DFT results

* SnTiCaSrO6 (I-4, #82): DFT-PBE mean electron effective mass 0.70 m_e
* CsNiCl3-type CdCsBr3: PBE+D3(BJ) mean electron effective mass 0.33 m_e
* SnTi2Ba3O9 (Cm, #8): DFT-PBE (remark: doubtful) mean electron effective mass 1.49 m_e
* ordered AlAs0.75Sb0.25 (R3m, #160), +2.4% biaxial strain in the (10-10) plane: mBJ mean electron effective mass 0.38 m_e
* Bi3As5O12 (P1, #1): DFT (LDA) mean electron effective mass 1.04 m_e
* ordered LiTa0.5Nb0.5O3 (R3, #146), -1% uniaxial strain along [0001]: DFT-PBEsol (remark: doubtful) mean electron effective mass 1.23 m_e
* ordered W0.5Mo0.5O3 (P4/n, #85), -2.25% uniaxial strain along [100], other dimensions held: vdW-DF-cx (remark: doubtful: the result may have an error that comes from the set-up or the analysis) mean electron effective mass 0.25 m_e
* ordered CuIn0.5Ga0.5O2 (C2/m, #12): DFT-PBEsol mean electron effective mass 0.46 m_e
* CsCl-type AuCs (Pm-3m, #221), at 2 GPa: DFT (LDA) mean electron effective mass 0.21 m_e
* BAlPSb (P3m1, #156): DFT (LDA) mean electron effective mass 0.26 m_e
* BaO (P4/nmm, #129), on the lattice of PbO: PBEsol+D3(BJ) mean electron effective mass 0.44 m_e; vs lab value: unstrained BaO (phase not stated): electron mass 0.86 m_e (500 to 700 K, polaron, Hall mobility)
* ScSnSbTe4, atomically thin sheet: DFT-PBE mean electron effective mass 0.21 m_e